Formula & System & Functional & Remark & Result \\
\hline
H/Si(100)-(2×1) (1 ML, one H per dimer atom) & surface Si atom (bonded to 3 Si, and to Sb of the adsorbate; level with the adsorbate-free surface's top heavy atom) beside the adsorbed product of the step Si-H* + Sb(NMe2)3 → Si-Sb(NMe2)2* + HNMe2, surface coverage 0.85 nm⁻² & r2SCAN ΔSCF on r2SCAN+rVV10 geometries & its lab check passed, but had no case like this; the product may have lower forms & ΔBE_initial(Si 2p3/2) vs. substrate peak 0.02 eV \\
solid Fe(C17H23)2 (C17H23 has SMILES Cc1ccc(C)[c-]2c(C(C)C)cc(C(C)C)c12) & molecular solid, space group: P-1, formula units per primitive cell: 4 & PBE0-D4//rev-vdW-DF2 & the same calculation in rev-vdW-DF2 missed its lab check on differences between like compounds & E$_{sub}$ (no ZPE or thermal corrections) 126.4 kJ/mol; latent heat of sublimation at 298 K, estimated by subtracting 2RT from the static energy 121.4 kJ/mol; D4 term of the sublimation energy excluding zero-point and thermal effects 154.2 kJ/mol \\